Crystal & Functional & Activation barrier from the separately adsorbed reactants [eV] \\
\hline
the reaction CH2* + O* → CH* + OH* on Ru(10-15) & RPBE//rev-vdW-DF2 & 1.45 \\